HSE06 hybrid DFT run on Sr2CeMgS5 (strontium cerium magnesium sulfide) in Cmc2_1 finished: calculated band gap = 1.91 eV
r2SCAN meta-GGA run on TaVB2 in Amm2 finished: 5d-projected local density of states at the Fermi level per eV per tantalum atom = 0.28, 3d-projected local density of states at the Fermi level per eV per vanadium atom = 0.62, 2p-projected local density of states at the Fermi level per eV per boron atom = 0.038
r2SCAN meta-GGA run on Nb5Cu4Si4 in I4/m finished: elastic constant C16 = 3.0 GPa
r2SCAN meta-GGA run on Ra2MnZn2As2O2 in I4/mmm finished: intraband plasma frequency = 1.70 eV, rms band velocity at the Fermi level = 6.87 ×10⁵ m/s, product of resistivity and mean free path = 119 ×10⁻¹⁶ Ω m², lowest plasma frequency ω_p = 0.15 eV, ω_p,max = 2.08 eV, ρλ product along the best axis = 79.5 ×10⁻¹⁶ Ω m²